Formula & Space group & Case & Functional & Total spin magnetic moment of the cell [μB] & max. atomic spin moment ms [μB] \\
\hline
BaThP2O8 & C2/c & neutral P vacancy, 48-atom cell & optB86b-vdW & 1 & 0.342 \\